compound	symmetry	method	distance to the next valence band [eV]
BaSrAg₂Te₂F₂	P4mm, #99	r²SCAN	0.00